Calculated properties

Within r2SCAN+rVV10, Y5GeTe5 (space group C2/m) is found to have an optical reflectivity R at 450 nm of 33 %, an optical reflectivity R at 550 nm of 29 %, an optical reflectivity R at 633 nm of 28 % and an optical reflectivity R at 650 nm of 28 %.
PaScCa2S6 (space group P21/c) was studied in r²SCAN, where its Sc NQCC (absolute value) equals 5.15 MHz, its highest Sc NQR frequency equals 1.07 MHz, its Vzz at the Pa nucleus equals -9.51 ×10²¹ V/m² and its quadrupole asymmetry parameter for protactinium equals 0.49.
NpAcN2I (space group P21/m) was studied in r2SCAN+rVV10, where its energy above hull (E_hull) equals 3 meV/atom, its E_coh equals 5.64 eV atom⁻¹, its theoretical density equals 8.14 g cm⁻³ and its energy of formation including the spin-orbit interaction equals -1.674 eV atom⁻¹.
Ti2Sc4Ge3N3 (space group C2/c) was studied in r²SCAN, where its shortest Ti–N distance equals 2.10 Å, its shortest Sc–N distance equals 2.22 Å and its smallest germanium–germanium separation d_min equals 2.70 Å.
Zn5Pd6Mn (space group Cmmm) was studied in r²SCAN, where its manganese 3d occupation number per atom equals 5.5, its occupied Mn 3d band centre relative to EF equals -3.36 eV, its palladium 4d occupation number per atom equals 9.5, its occupied Pd 4d band centre relative to EF equals -3.36 eV, its zinc 3d occupation number per atom equals 10 and its occupied Zn 3d band centre relative to EF equals -7.48 eV.
Within r²SCAN, Hf2TiPt (space group P4/mmm) is found to have a size of the spin moment per titanium atom with spin-orbit interaction included of 1.34 μB.
Within r²SCAN, Bi6TiV2O16 (space group C2) is found to have a shear modulus μ of 31.5 GPa, an elastic modulus (E) of 80.3 GPa, a Poisson ratio (ν) of 0.27, a theoretical density of 7.58 g cm⁻³, an inverse volume compressibility of 56.8 GPa and a universal elastic anisotropy (AU) of 1.4.
NbCrO4 (space group I-4m2) was studied in r2SCAN+U, where its total magnetic moment per atom equals 0.50 μB/atom.